First-principles data

Formula	Symmetry	Case	Theory	Remark	Result
C2H6* → C2H5* + H* on θ-CuAl2(101) (Al/Cu-terminated)	-	-	harmonic transition-state theory on RPBE//rev-vdW-DF2	-	log10 of the reverse rate constant in s⁻¹ at 300 °C, per site at unit coverages 0.8; log10 of the reactive sticking coefficient at 300 °C -18.1
O vacancy with added F near the SiO2/Si(001) interface (model 3)	-	distance from interface 1 into the amorphous SiO2: 5.6 Å	hybrid DFT (HSE06)	one site in one model; shallow levels aren't counted	stable defect charge at E_F − E_V = 0, with E_V that of Si 1 e; stable charge state at the Si CBM 0.00 e
MFM capacitor at V = 0 (film: Pca21 ZrO2 (001), both electrodes: TaC (111) with C termination)	-	8-cation-layer film, NaCl-type TaC coherently strained to it, single domain, atomically abrupt interfaces, cubic fluorite as the polarization reference	PBEsol with a finer k-mesh on r²SCAN+rVV10 geometries	the same calculation in HSE06 missed its lab check; an electrode reconstructed	Φ_n (P pointing toward the interface) 2.00 eV; p-type SBH (polarization into the interface) 1.90 eV
hydroxylated (101) face of α-cristobalite SiO2 with 4.9 OH nm⁻² present as single silanols	-	band of the bend of CH bonded to two C and Hf (the 5th highest in wavenumber of 5 such; 3 modes per cell) at the reacting site after the step O-Hf(C5H5)(NMe2)(OH)* + H2O → O-Hf(C5H5)(OH)2* + HNMe2 (earlier: HfCp(NMe2)3 binds at O-H and loses NMe2 as HNMe2, then H2O replaces the grafted group's NMe2 with OH, releasing HNMe2), in-plane cell area of 1.6 nm²	DFT (PBEsol)	not checked against measurements; the product may have lower forms	out-of-plane IR intensity per cell 69 km/mol
CH3OH(a) → CH3(a) + OH(a) on iodine-precovered molybdenum (110) at 6.2 I nm⁻²	-	in-plane cell area 1.12 nm²	harmonic transition-state theory on RPBE//rev-vdW-DF2	only an estimate, as no saddle converged	log10 of the reverse rate constant in s⁻¹ at 300 °C, per site at unit coverages -2.8; log10 of the reactive sticking probability at 300 °C, assuming no blocking by the layer -15.1
Mo3Al	Pm-3n	Si on Al's site	PBEsol on r²SCAN geometries	not checked against measurements	solution energy of Si relative to bulk Si and bulk Al -0.53 eV
a 3-atom Fe cluster on bare MgO(100)	-	lowest form found, unreacted with the surface	r²SCAN+rVV10	this method missed its lab check; its magnetic state differs between methods; the flat form isn't level	per-atom dissociation energy of the supported cluster into isolated adatoms 0.54 eV; energy to remove one atom from the cluster as an isolated adatom 1.11 eV; per-atom energy with the bulk metal as zero 2.64 eV; energy released per atom on forming the adsorbed cluster from free gas-phase atoms (positive if exothermic) 2.24 eV
amorphous mixed oxide of indium, gallium and zinc in the atomic proportions 2:1:3	-	Ga atom (bonded to 5 O; 2.95 Å from the defect) at interstitial H (charge -1; as H on metal; nearest metals Zn at 1.6 Å, In at 1.9 Å, Zn at 2.4 Å, Zn at 2.5 Å and Ga at 2.9 Å)	LAK on r²SCAN geometries	such values missed their lab check; a learned potential made the glass; usually not the lowest form at this charge	⁷¹Ga QCC (C_Q) 17.6 MHz